Calculated properties

Q: What does AM05 give for V4MoSn in Amm2 (remark: doubtful: it includes the strain energy of another functional's geometry)?
A: The energy of mixing ΔE_mix (reference states: Mo5Sn and V5Sn, both in space group Cmmm) is -55.86 meV/atom.